{"formula": "rhombohedral Cd₃Sn₂STe₄", "sg": "R3m", "xc": "DFT-HSE06", "heat of formation [eV atom⁻¹]": -0.38}
{"formula": "rhombohedral Ti₂Si₃C₅", "sg": "R3m", "xc": "PET-OMAD-S (machine-learned potential)", "heat of formation [eV atom⁻¹]": -0.15}
{"formula": "tetragonal La₂In", "sg": "I4/mmm", "xc": "vdW-DF3-opt2", "heat of formation [eV atom⁻¹]": -0.35}
{"formula": "monoclinic CsHI₂", "sg": "C2/c", "xc": "DFT (LDA)", "heat of formation [eV atom⁻¹]": -1.07}
{"formula": "cubic MoTa₂Ti", "sg": "Fm3̄m", "xc": "DFT-HSE06", "remark": "doubtful: it includes the strain energy of another functional's geometry", "heat of formation [eV atom⁻¹]": -0.01}
{"formula": "cubic AlNiGe", "sg": "F4̄3m", "xc": "optB88-vdW", "heat of formation [eV atom⁻¹]": -0.42}
{"formula": "tetragonal Zn₂ZrY", "sg": "P4/mmm", "xc": "optB86b-vdW", "heat of formation [eV atom⁻¹]": -0.32}
{"formula": "trigonal BiK₂F₆", "sg": "P3̄m1", "xc": "AM05", "heat of formation [eV atom⁻¹]": -2.42}
{"formula": "Pb5Ge2Si3", "sg": "R3m", "xc": "DFT-PBEsol", "heat of formation [eV atom⁻¹]": 0.31}
{"formula": "AlSc3Ru2", "sg": "P4/mmm", "xc": "WC", "heat of formation [eV atom⁻¹]": -0.61}
{"formula": "hexagonal NaCsTe", "sg": "P6̄m2", "xc": "DFT-PBEsol", "heat of formation [eV atom⁻¹]": -0.93}
{"formula": "trigonal Rh₂SrP₂", "sg": "P3₂21", "xc": "DFT-r2SCAN", "heat of formation [eV atom⁻¹]": -1.11}